Calculated properties

O_i–O_i in α-alumina [R-3c, No. 167] (charge -2, atom: Al with 5 O at 1.79 to 1.88 Å, 1.8 Å from the defect) was studied in r2SCAN, where its net Bader charge on Al in the ground state equals 2.49 e and its Bader charge difference Δq of Al (defective minus pristine crystal) equals -0.02 e.